DFT results

compound; symmetry; method; heat of formation [eV/atom]
tetragonal NbSiC; P4/nmm, #129; mBEEF; 0.0